Simulation summary

r2SCAN meta-GGA gives an O atom (bonded to 1 In, 1 Ga and 1 Zn; 3.71 Å from the defect) at interstitial H (charge -1; as H on metal; nearest metals In at 1.8 Å, Ga at 1.9 Å, Ga at 2.3 Å, In at 2.6 Å and Ga at 3.7 Å) in a-In–Ga–Zn–O with cation ratio In:Ga:Zn = 3:2:1 (remark: not checked against measurements; a learned potential made the glass; usually not the lowest form at this charge; includes a lasting rearrangement of the glass; without the cell's charged background, about 0.2 eV higher per unit of positive charge; with the core hole its sign may differ) an O 1s XPS binding energy shift (initial-state approximation) referenced to the mean of all O sites in the defect-free film of -0.22 eV and an O 1s binding energy shift in the initial-state approximation, relative to the same atom without the defect of -0.18 eV.
LAK + Landauer transport gives the [1-10]-axis Σ11 (332) symmetric tilt CSL boundary with zinc solute atoms in body-centred cubic molybdenum (substitutional solute on the Mo site, 4.3 atoms nm⁻²) (remark: the same calculation in r2SCAN missed its lab check on pure metals' clean boundaries; may not be converged) a solute-induced increase in specific grain boundary resistance of -0.067 fΩ m², a specific resistance of 0.890 fΩ m², an average reflection probability R of 50.7 % and a Landauer conductance divided by cross-sectional area of 0.5698 ×10¹⁵ S/m².
HSE06 hybrid DFT predicts that C_{N}-S_{N} in wurtzite AlN (charge +1, spin 1/2, about Cs symmetry, nucleus: Al with 3 N at 1.85 to 1.86 Å and 1 S at 2.21 Å, 3.15 Å from the atom with the most spin) (remark: the isotropic part lacks core polarization) has an a_iso(²⁷Al) of 6.10 MHz and an axial part b of the aluminum-27 hyperfine interaction (A∥ = A_iso + 2b) of 0.58 MHz.
rev-vdW-DF2//r2SCAN+rVV10 predicts that the etch step Cl2(g) → Cl (held as an anion, near the surface but with no covalent bond to it) + Cl (on 1 Se) (Cl2 breaking its Cl-Cl bond) on monolayer WSe2 (1.51 nm² slab model) (remark: not checked against measurements) has a barrier height ΔE‡ above the adsorbed pre-reaction complex of 0.99 eV, an E_TS (relative to separated reactants) of 0.67 eV and a back-reaction barrier of 0.19 eV.
rev-vdW-DF2 gives the band of the Si-O stretch of OH bonded to Si (mixed with the motion of the slab's own bonds; the higher in wavenumber of 2 such; one mode per cell) at the reacting site after the step O-HfI3* + H2S → O-HfI2(SH)* + HI (earlier: HfI4 binds at O-H and loses I as HI) on Q³ α-cristobalite SiO2(101) surface (4.9 SiOH nm⁻²) (A_cell = 1.6 nm²) (remark: not checked against measurements; the product may have lower forms) an IR intensity per cell with the field normal to the surface of 0.6 km/mol.
RPBE on r2SCAN geometries predicts that vacancy-assisted scandium migration in cubic IrAl (Pm-3m, no. 221) (Ir-site substitutional–vacancy pair, vacancy also on the Ir site) (remark: the same calculation in r2SCAN missed its lab check; may not be converged with the cell's size; an upper bound) has an E_a for diffusion at constant c_v of 4.21 eV.
LAK on r2SCAN geometries predicts that a Ga atom (bonded to 4 O at 1.78 to 1.86 Å) in amorphous-phase Ga2O3 (defect-free, melt-quenched sample 5) (remark: such values missed their lab check; a learned potential made the glass) has a ⁷¹Ga quadrupole coupling constant (C_Q) of -13.7 MHz.
ωB97M-V/SMD//B3LYP-D4 predicts that the second intermediate in the aqueous cleavage of the Si-O bond of SiF3-OGa(OH)2(H2O) (a cluster model of a silicate of Ga) by HF with H3O⁺ (3 further explicit waters, etchant at 1 mol/L, its parts already together, associative path; at this point: adduct) has a Wiberg bond order between the central Si and the leaving O of 0.62, an intrinsic atomic orbital (IAO) charge on the Si center of 2.07 e and an intrinsic atomic orbital (IAO) charge of the departing oxygen of -0.82 e.
ωB97M-V//r2SCAN+rVV10 predicts that the reaction Cd* + 2 F* + Sn(acac)2(g) → Cd vacancy + CdF(acac)(g) + SnF(acac)(g) at a top Cd atom (originally bonded to 7 F) on (111) CdF2 surface (A = 1.50 nm² per surface cell) (remark: r2SCAN+rVV10 missed its lab check on which materials etch) has an energy change of the overall reaction per etched atom of 4.13 eV.
rev-vdW-DF2 predicts that the band of the Mo-O stretch of O bonded to Mo and Si (mixed with the Si-O stretch of O bonded to Mo and Si; one mode per cell) at the reacting site after the step O-H* + MoO2Cl2 → O-MoO2Cl* + HCl on (OH + H)/Si(100)-(2×1) with one pair on every dimer and all pairs oriented alike along the row (A_cell = 1.2 nm²) (remark: the product may have lower forms) has a mean length of the bonds involved in the stretch of 1.860 Å.
rev-vdW-DF2 on r2SCAN+rVV10 geometries predicts that the reaction Si-Si + NH3 → Si-NH2 + H-Si of one molecule with one Si-Si bond in amorphous Si52N56H16 (a model of Si-rich SiN:H at 13 at.% H concentration) (d(Si–Si) = 2.43 Å, site selected for a low-lying TS, attacked Si (3 N + 1 Si), leaving Si (1 H + 2 N + 1 Si, at 106°, 110° and 117° to the bond)) (remark: not checked against measurements; the glass is a bond-switching model) has a pre-reaction complex (PRC) formation energy from the free gas molecule and the empty glass host of -0.35 eV.
DFT (PBEsol) gives the band of the symmetric C-H stretch of CH3 bonded to C (6 modes per cell) at the reacting site after the step N-H* + Mo(NtBu)2(NMe2)2 → N-Mo(NtBu)2(NMe2)* + HNMe2 on NH2/NH-terminated β-Si3N4(0001) (6.0 NH2 nm⁻², 6.0 NH nm⁻²) (A_cell = 1.5 nm²) (remark: not checked against measurements; the product may have lower forms) an IR intensity per cell with the field normal to the surface of 33 km/mol.
binary-encounter-Bethe (BEB) theory on G0W0 levels//ωB97X-D3(BJ) predicts that gaseous InHMe (name: hydrido(methyl)indium) (remark: this method missed its lab check) has a total electron ionization (EI) cross-section maximum of 8.63 Å².
HSE06 hybrid DFT predicts that F_{N}-Mn_{Ga} in hexagonal GaN (charge -1, spin 5/2, about C1 symmetry, nucleus: Ga with 3 N at 1.96 to 2.03 Å and 1 F at 2.13 Å, 3.17 Å from the atom with the most spin) (remark: the isotropic part lacks core polarization) has an isotropic hf interaction constant a of ⁶⁹Ga of 28.4 MHz and an axial hyperfine coupling constant b of ⁶⁹Ga (with A∥ = a + 2b) of 1.23 MHz.
r2SCAN+rVV10 gives the band of the antisymmetric C-H stretch of CH3 bonded to Si (2 modes per cell) at the reacting site before the step SiMe3* → SiMe2* + Me* (earlier: SiMe3(NMe2) dissociates at its bond to NMe2) on adsorbate-free Ru(0001) (A_cell = 1.0 nm²) (remark: not checked against measurements) an IR intensity per cell with the field normal to the surface of 3.7 km/mol.
HSE06 on r2SCAN geometries predicts that a Ga atom (bonded to 4 O; 3.81 Å from the defect) at an O vacancy holding one H (charge -1; as H on metal; the missing O was bonded to 2 In, 1 Ga and 1 Zn; nearest metals Zn at 1.9 Å, In at 2.3 Å, In at 2.3 Å, Ga at 2.5 Å and In at 3.4 Å) in a-In–Ga–Zn–O with cation ratio In:Ga:Zn = 1:2:1 (remark: such values missed their lab check; a learned potential made the glass; it may ionize in a larger cell; metals trap two of the electrons, and in HSE06 such forms are almost never as stable as charge +1) has a ⁷¹Ga quadrupole coupling constant (C_Q) of 13.2 MHz.